With PET-MAD-S 1.6 (machine-learned potential), we obtain for Mg4ZnCdO6 (space group C2, monoclinic) (+2% axial strain along [010] at fixed cross-section) an energy relative to the unstrained cell of 3.626 meV/atom and a uniaxial stress, positive in tension of 5.574 GPa.
Calculations on ordered Ga0.375Al0.625P0.125As0.875 (space group Pm, monoclinic) (uniaxially strained by -1.6% along [001]) with HSEsol yield a calculated band gap of 1.74 eV.